When Ba(ClO₃)₂·H₂O (C2/c) is calculated with r²SCAN, the electron DOS effective mass is 6.1 mₑ, the effective density of states for electrons at T = 300 K is 3.8e+20 cm^-3, the splitting between the lowest and second-lowest conduction bands is 0.00 eV, the hole effective mass is 6.0 mₑ, the hole DOS effective mass is 12 mₑ and the 300 K effective density of valence-band states NV is 1.1e+21 cm^-3.
When RbSbO(OH)4 (P-1) is calculated with r²SCAN, the electron DOS effective mass is 0.49 mₑ, the effective density of states for electrons at T = 300 K is 8.6e+18 cm^-3, the splitting between the lowest and second-lowest conduction bands is 2.20 eV, the hole effective mass is 21 mₑ, the hole DOS effective mass is 22 mₑ and the 300 K effective density of valence-band states NV is 2.5e+21 cm^-3.
When Na₂AgAcCl₆ (R3) is calculated with r2SCAN+rVV10, the electron DOS effective mass is 0.45 mₑ, the effective density of states for electrons at T = 300 K is 7.5e+18 cm^-3, the splitting between the lowest and second-lowest conduction bands is 1.04 eV, the hole effective mass is 7.2 mₑ, the hole DOS effective mass is 12 mₑ and the 300 K effective density of valence-band states NV is 1e+21 cm^-3.
We ran r²SCAN on Na2PtH2F8 (C2/m) and found that its electron DOS effective mass is 6.7 mₑ, its effective density of states for electrons at T = 300 K is 4.4e+20 cm^-3, its splitting between the lowest and second-lowest conduction bands is 0.21 eV, its hole DOS effective mass is 36 mₑ, its 300 K effective density of valence-band states NV is 5.4e+21 cm^-3 and its energy offset between the first and second valence bands is 0.06 eV.